formula & system & theory & remark & result \\
\hline
amorphous Si3N4 with 4.3 NH2 and 4.3 NH per nm² & (cyclopentadienyl)tris(dimethylamido)hafnium adsorbed on a full inhibitor layer of CF3COOH (bound by CF3COOH + NH2* → C2O2F3* + NH3; 3.4 per nm²), 1.16 nm² cell, gas at 10 Pa & transition-state theory on rev-vdW-DF2//r2SCAN+rVV10 & not checked against measurements; one patch of a glass that a learned potential made; the slab has a lower form; with estimated vibrations & log10 of the equilibrium fractional coverage of the molecular (non-dissociated) precursor state at 250 °C, ignoring its reactions -10.5 \\
methylated amorphous SiO2 (a model of SiOCH), with 2.8 Si-CH3 and 1.4 OH per nm² & bis(ethylcyclopentadienyl)ruthenium adsorbed on a full inhibitor layer of 1,3-diisopropylimidazol-2-ylidene (bound by IiPr + H* → C9H17N2*; 0.7 per nm²), 1.45 nm² cell, gas at 10 Pa & transition-state theory on optB88-vdW//r2SCAN+rVV10 & not checked against measurements; one patch of a glass that a learned potential made; the slab may have a lower form; with estimated vibrations & log10 of the equilibrium fractional coverage of the molecular (non-dissociated) precursor state at 250 °C, ignoring its reactions -4.9 \\
amorphous Ta2O5 film surface with an areal OH density of 4.7/nm² & tricarbonyl(trimethylenemethane)ruthenium adsorbed on a full inhibitor layer of trimethoxy(propyl)silane (bound by Si(nPr)(OMe)3 + H* → SiC5H13O2* + CH4O; 1.6 per nm²), less one molecule per cell,, A = 1.27 nm², P = 10 Pa & transition-state theory on ωB97M-V//r2SCAN+rVV10 & not checked against measurements; one patch of a glass that a learned potential made; the slab has a lower form; with estimated vibrations & log10 of the equilibrium fractional coverage of the molecular (non-dissociated) precursor state at 250 °C, ignoring its reactions -7.1 \\
bare W(110) slab & HfI4 adsorbed on a full inhibitor layer of pyridine (bound by pyridine → C5H4N* + ½ H2; 4.7 per nm²), A = 1.48 nm², P = 10 Pa & transition-state theory on rev-vdW-DF2//r2SCAN+rVV10 & not checked against measurements; with estimated vibrations & log10 of the equilibrium fractional coverage of the molecular (non-dissociated) precursor state at 250 °C, ignoring its reactions -10.8 \\
clean TiN(100) & TiCl4 adsorbed on a full inhibitor layer of acetylacetone (enol) (bound by Hacac → C5H7O2* + ½ H2; 3.4 per nm²), A = 1.78 nm², P = 10 Pa & transition-state theory on rev-vdW-DF2//r2SCAN+rVV10 & not checked against measurements; the adsorbed precursor is ionized, so this holds only at about one per cell; with estimated vibrations & log10 of the equilibrium fractional coverage of the molecular (non-dissociated) precursor state at 250 °C, ignoring its reactions -5.5 \\
wz-CoO(0001) with 5.7 bridging OH nm⁻², as a model of the native oxide on cobalt & tetrakis(ethylmethylamido)hafnium adsorbed, A = 1.40 nm², P = 10 Pa & transition-state theory on r2SCAN+rVV10 & not checked against measurements; includes a rearrangement of the surface & log10 of the equilibrium fractional coverage of the molecular (non-dissociated) precursor state at 250 °C, ignoring its reactions 0.0 \\
amorphous InGaZnO4 film surface with an areal OH density of 6.9/nm² & bis(ethylcyclopentadienyl)ruthenium adsorbed, A = 1.16 nm², P = 10 Pa & transition-state theory on HSE06-D3(BJ)//r2SCAN+rVV10 & not checked against measurements; crowded by its periodic images; one patch of a glass that a learned potential made; the slab has a lower form & log10 of the equilibrium fractional coverage of the molecular (non-dissociated) precursor state at 250 °C, ignoring its reactions -1.6 \\
amorphous Al2O3 film surface with an areal OH density of 7.2/nm² & MoCl5 adsorbed on a full inhibitor layer of hexanethiol (bound by HexSH + OH* → C6H13S* + H2O; 4.5 per nm²), A = 1.11 nm², P = 10 Pa & transition-state theory on HSE06-D3(BJ)//r2SCAN+rVV10 & not checked against measurements; its electronic state is in doubt; one patch of a glass that a learned potential made; the adsorbed precursor has a lower state, perhaps behind a barrier; the slab has a lower form; with estimated vibrations & log10 of the equilibrium fractional coverage of the molecular (non-dissociated) precursor state at 400 °C, ignoring its reactions -9.3 \\
bare Ru(0001) slab & tricarbonyl(2,3-dimethylbutadiene)ruthenium adsorbed on a full inhibitor layer of acetic acid (bound by AcOH → C2H3O2* + ½ H2; 7.6 per nm²), A = 1.57 nm², P = 10 Pa & transition-state theory on r2SCAN+rVV10 & not checked against measurements; with estimated vibrations & log10 of the equilibrium fractional coverage of the molecular (non-dissociated) precursor state at 250 °C, ignoring its reactions -11.1 \\
amorphous HfO2 with 6.7 OH per nm² & dichlorobis(cyclopentadienyl)hafnium adsorbed on a full inhibitor layer of acetic acid (bound by AcOH + OH* → C2H3O2* + H2O; 6.7 per nm²), less one molecule per cell,, 1.19 nm² cell, gas at 10 Pa & transition-state theory on optB88-vdW//r2SCAN+rVV10 & not checked against measurements; a better pose may have been missed; one patch of a glass that a learned potential made; with estimated vibrations & log10 of the equilibrium fractional coverage of the molecular (non-dissociated) precursor state at 250 °C, ignoring its reactions -5.4 \\
native oxide of tungsten, modeled as amorphous WO3 with 4.1 OH per nm² & MoCl5 adsorbed on a full inhibitor layer of butanethiol (bound by BuSH + OH* → C4H9S* + H2O; 4.1 per nm²), A = 1.46 nm², P = 10 Pa & transition-state theory on optB88-vdW//r2SCAN+rVV10 & not checked against measurements; one patch of a glass that a learned potential made; with estimated vibrations & log10 of the equilibrium fractional coverage of the molecular (non-dissociated) precursor state at 400 °C, ignoring its reactions -7.2 \\
amorphous TiO2 film surface with an areal OH density of 4.1/nm² & MoO2Cl2 adsorbed on a full inhibitor layer of bis(dimethylamino)dimethylsilane (bound by SiMe2(NMe2)2 + H* → SiC4H12N* + C2H7N; 2.0 per nm²), less one molecule per cell,, A = 1.46 nm², P = 10 Pa & transition-state theory on r2SCAN+rVV10 & not checked against measurements; one patch of a glass that a learned potential made; with estimated vibrations & log10 of the equilibrium fractional coverage of the molecular (non-dissociated) precursor state at 400 °C, ignoring its reactions -5.3 \\
bare WC(0001), ending in W & MoCl5 adsorbed on a full inhibitor layer of aniline (bound by aniline → C6H6N* + ½ H2; 3.4 per nm²), A = 0.88 nm², P = 10 Pa & transition-state theory on r2SCAN+rVV10 & not checked against measurements; each molecule is taken to wait as the bound ion; the adsorbed precursor is ionized, so this holds only at about one per cell; with estimated vibrations & log10 of the equilibrium fractional coverage of the molecular (non-dissociated) precursor state at 400 °C, ignoring its reactions 0.0 \\
clean TiSi2(001) with the C54 structure & tricarbonyl(2,3-dimethylbutadiene)ruthenium adsorbed, A = 1.57 nm², P = 10 Pa & transition-state theory on r2SCAN+rVV10 & not checked against measurements; the slab has a lower form & log10 of the equilibrium fractional coverage of the molecular (non-dissociated) precursor state at 250 °C, ignoring its reactions 0.0 \\
bare Mo(110) & HfCl4 adsorbed on a full inhibitor layer of trimethoxy(propyl)silane (bound by Si(nPr)(OMe)3 → SiC5H13O2* + CH2O* + ½ H2; 2.0 per nm²), 1.54 nm² cell, gas at 10 Pa & transition-state theory on optB88-vdW//r2SCAN+rVV10 & not checked against measurements; it binds more strongly between the inhibitors; with estimated vibrations & log10 of the equilibrium fractional coverage of the molecular (non-dissociated) precursor state at 250 °C, ignoring its reactions -7.4 \\
bare Cu(111) & bis(cyclopentadienyl)cobalt adsorbed on a full inhibitor layer of acetylacetone (enol) (bound by Hacac → C5H7O2* + ½ H2; 2.7 per nm²), less one molecule per cell,, 1.48 nm² cell, gas at 10 Pa & transition-state theory on optB88-vdW//r2SCAN+rVV10 & not checked against measurements; with estimated vibrations & log10 of the equilibrium fractional coverage of the molecular (non-dissociated) precursor state at 250 °C, ignoring its reactions -1.4 \\
Cu2O(100) with 5.6 bridging OH per nm² (a model of copper's native oxide) & tetrakis(dimethylamido)hafnium adsorbed on a full inhibitor layer of butylphosphonic acid (bound by BuPO3H2 + OH* → PC4H10O3* + H2O; 5.6 per nm²), 1.43 nm² cell, gas at 10 Pa & transition-state theory on r2SCAN+rVV10 & not checked against measurements; with estimated vibrations & log10 of the equilibrium fractional coverage of the molecular (non-dissociated) precursor state at 250 °C, ignoring its reactions -10.7 \\